Formula  Symmetry  System  Method  Result
Ba<sub>4</sub>Mo<sub>3</sub>O<sub>10</sub>  I4/mmm  -  r²SCAN+U  mass per unit volume 6.67 g cm⁻³; ΔE vs. competing phases 11 meV per atom
VO<sub>2</sub>  I4/m  -  r²SCAN+U  calculated min. direct gap 1.06 eV
Li2MgSnSe4  P2/m  -  r²SCAN+rVV10  ΔE<sub>f</sub> -1.06 eV atom⁻¹
ordered ZnSe<sub>0.75</sub>S<sub>0.25</sub>  R3m  neutral zinc vacancy (V<sub>Zn</sub>)  r2SCAN  change in total cell magnetization due to one vacancy 0.00 μB
Pt<sub>14</sub>ZnGe  R3m  (02-21) face  r2SCAN  surface energy σ 1.65 J m⁻²
Li<sub>2</sub>ZnSnSe<sub>2</sub>S<sub>2</sub>  Pc  -  r2SCAN  shear modulus of elasticity 18 GPa; modulus of elasticity in tension 47 GPa
Au<sub>2</sub>Al<sub>3</sub>Sn  R-3m  -  r2SCAN  ΔE<sub>f</sub> -0.34 eV atom⁻¹
La<sub>2</sub>PtAuBi<sub>2</sub>  P-3m1  -  HSE06  calculated energy band gap 0.00 eV
Ni<sub>3</sub>RhTe<sub>8</sub>  R-3  -  r2SCAN  atomic volume 22.6 A^3/atom
Y5GaTe4  R-3m  -  r²SCAN+rVV10  ΔE<sub>f</sub> -1.39 eV atom⁻¹
MnTi<sub>3</sub>O<sub>8</sub>  P2/m  -  r²SCAN+U  incompressibility 187 GPa
Tl<sub>4</sub>AgNb<sub>3</sub>O<sub>14</sub>  R-3m  -  r2SCAN  incompressibility 153 GPa